dielectric-dependent range-separated hybrid r2SCAN predicts that C on Se's site in free-standing monolayer WSe2 (2H) under 4% biaxial tension (remark: such values missed their lab check) has an acceptor ionization energy (0/-) of 1.57 eV, a (0/-) acceptor level below the conduction band of 0.39 eV and an ε(0/-1) vs. vacuum of -4.28 eV.
r2SCAN with HSE06 band edges predicts that La_C in cubic diamond (C) (remark: not converged with the cell's size; less sure for a partly filled d or f shell; a charge may not be stable; an unsure finite-size correction; the host's gap may be too narrow; this method missed its lab check) has a (2+/+) double donor level above the valence band of 0.19 eV and a (2+/+) double donor level below the conduction band of 5.11 eV.